Calculated properties

Crystal; Space group; Case; Method; Volume [Å³ per atom]
Hf2V3Rh; R-3m; -1% (0001) biaxial strain; DFT (PBEsol); 15.6
NaSrSb; P63/mmc; -; DFT (r2SCAN); 31.9
BaIr2Tl5; Immm; P = 4.5 GPa; DFT (r2SCAN); 24.4
C24H15F6O8AsS8; P-1; -; SevenNet-l3i5+D3(BJ) (machine-learned potential); 11.5